Within PET-OMat-S (machine-learned potential), Pb5STe4 in C2/m is found to have an E_form of -0.43 eV/atom.

Within r²SCAN+SOC, the point defect Hg_Al in MgZnGaAl2 in I4mm (1/10 substitution) is found to have a density of states within about 0.4 eV of the Fermi energy of 0.221 states/eV per atom.

Within r²SCAN+SOC, the point defect Pd_Au× in PtPd3Au2 in P4/mmm (24-site supercell) is found to have a density of states within about 0.4 eV of the Fermi energy of 1.075 states/eV per atom.

Within r2SCAN, the point defect Ir_Co in Hf3Co2Cu3 in P31m (1/6 substitution) is found to have an energy of substitution of -1.00 eV.

Ta2CrCo3 in R-3m was studied in HSE06, where its density of states within about 0.4 eV of the Fermi energy equals 0.554 states/eV per atom.

Within HSE06+D3(BJ), a neutral S-on-Te antisite (next to 1 S, 3 Sb and 2 Te) in InSb3S2Te4 in P1 (30-atom cell) is found to have a calculated maximum gap around the Fermi energy of 0.722 eV and a calculated electronic gap between occupied and empty levels of 0.722 eV.

Within PBEsol, Sc3AlN4 in P-43m is found to have a calculated electronic band gap of 2.47 eV.

Within r2SCAN, the Ca3N2 (100) surface in C2/m (12.1 Å thin film) is found to have a nearest-neighbor distance averaged over all atoms of 2.379 Å, a slab thickness between the outermost nuclei of 11.07 Å and a smallest interatomic separation of 2.296 Å.

Within HSE06, Hg2Zn3S4Se in Cm is found to have a calculated electronic band gap of 1.64 eV.

TiMnFePt in F-43m was studied in PET-OMat-S (machine-learned potential) (remark: without LO-TO splitting), where its maximum zone-center phonon frequency (no LO-TO splitting) equals 233 1/cm.

Within r2SCAN, the (11-20) surface of CaCu2As2 in P-3m1 (4.0 Å film) is found to have a workfunction of 4.23 eV.

Within PBEsol, CsRbVF2Br4 in I-4m2 is found to have a largest local spin magnetic moment μ_spin of 0.929 Bohr magnetons and a ΔE_mix vs. I4/mmm Rb2VF2Br4 and I4/mmm Cs2VF2Br4 of 3.033 meV atom⁻¹.